{"formula": "rhombohedral As3Ga5P2", "sg": "R3m, No. 160", "case": "(11-20) surface, 4.0 Å thick layer", "xc": "PBE", "ionisation energy [eV]": 5.37}
{"formula": "Mg3Zn2O5", "sg": "I4/mmm", "case": "(110) surface, 8.5 Å film", "xc": "PBEsol", "ionisation energy [eV]": 4.76}